DFT results

InSiTe3 (R-3)
functional: PET-OMAD-S+D3(BJ) (machine-learned potential)
elastic constant C44: 12.39 GPa
highest phonon frequency at q = 0 for the cell used in the calculation: 481.2 1/cm
Poisson's ratio (Voigt–Reuss–Hill average): 0.302

Cs3K3TeS2Se3 (R3)
functional: PET-MAD-S 1.6 (machine-learned potential)
elastic constant C44: 8.93 GPa
highest phonon frequency at q = 0 for the cell used in the calculation: 376.6 1/cm
Poisson's ratio (Voigt–Reuss–Hill average): 0.278
polycrystalline longitudinal elastic wave velocity v_l: 2.759 km/s
transverse sound velocity v_t of the polycrystalline aggregate: 1.531 km/s
Debye temperature from elastic constants: 148.3 K

SnGe3Si6 (I-4m2)
functional: PET-MAD-S 1.6 (machine-learned potential)
elastic constant C44: 55.01 GPa
Poisson's ratio (Voigt–Reuss–Hill average): 0.256
theoretical Vickers hardness (H_v, empirical model): 6.693 GPa
polycrystalline longitudinal elastic wave velocity v_l: 5.980 km/s
transverse sound velocity v_t of the polycrystalline aggregate: 3.425 km/s
Debye temperature from elastic constants: 403.1 K

HInSe2 (R3m)
functional: PBEsol+D3(BJ)
remark: doubtful
elastic constant C44: -3.23 GPa

BeCuAgGeS4 (I-4)
functional: MACE-MPA-0 (machine-learned potential)
elastic constant C44: 31.27 GPa
Poisson's ratio (Voigt–Reuss–Hill average): 0.337
polycrystalline longitudinal elastic wave velocity v_l: 4.961 km/s
transverse sound velocity v_t of the polycrystalline aggregate: 2.462 km/s
Debye temperature from elastic constants: 309.1 K

ZnTl2Se4 (P-42m)
functional: PBEsol
elastic constant C44: 25.13 GPa
Poisson's ratio (Voigt–Reuss–Hill average): 0.291
polycrystalline longitudinal elastic wave velocity v_l: 2.852 km/s
transverse sound velocity v_t of the polycrystalline aggregate: 1.549 km/s
Debye temperature from elastic constants: 170.3 K

TiAuCuZn (F-43m)
functional: PBEsol
elastic constant C44: 84.14 GPa
ħω_p (directional average): 3.629 eV
(ρλ)_avg over directions: 15.95 10⁻¹⁶ Ω m²
Poisson's ratio (Voigt–Reuss–Hill average): 0.399

LiCuS (F-43m)
functional: PBEsol
elastic constant C44: 51.49 GPa
Poisson's ratio (Voigt–Reuss–Hill average): 0.256
polycrystalline longitudinal elastic wave velocity v_l: 5.775 km/s
transverse sound velocity v_t of the polycrystalline aggregate: 3.309 km/s
Debye temperature from elastic constants: 456.9 K

GaAl2P2As (I-4m2)
functional: GFN1-xTB (tight binding)
elastic constant C44: 45.06 GPa
Poisson's ratio (Voigt–Reuss–Hill average): 0.282
theoretical Vickers hardness (H_v, empirical model): 5.248 GPa
polycrystalline longitudinal elastic wave velocity v_l: 5.883 km/s
transverse sound velocity v_t of the polycrystalline aggregate: 3.241 km/s
Debye temperature from elastic constants: 385.0 K

CaAl3Zn (I4mm)
functional: SevenNet-0 (machine-learned potential)
elastic constant C44: 21.83 GPa
Poisson's ratio (Voigt–Reuss–Hill average): 0.355
polycrystalline longitudinal elastic wave velocity v_l: 5.241 km/s
transverse sound velocity v_t of the polycrystalline aggregate: 2.481 km/s
Debye temperature from elastic constants: 304.7 K

HgZn2S2Te (P3m1)
functional: PET-MAD-S 1.6 (machine-learned potential)
elastic constant C44: 15.97 GPa
Poisson's ratio (Voigt–Reuss–Hill average): 0.341
polycrystalline longitudinal elastic wave velocity v_l: 3.772 km/s
transverse sound velocity v_t of the polycrystalline aggregate: 1.852 km/s
Debye temperature from elastic constants: 213.3 K

Na3Ca3P2Sb (P-62m)
functional: PET-OMat-S (machine-learned potential)
elastic constant C44: 27.68 GPa
Poisson's ratio (Voigt–Reuss–Hill average): 0.213
polycrystalline longitudinal elastic wave velocity v_l: 5.147 km/s
transverse sound velocity v_t of the polycrystalline aggregate: 3.106 km/s
Debye temperature from elastic constants: 349.8 K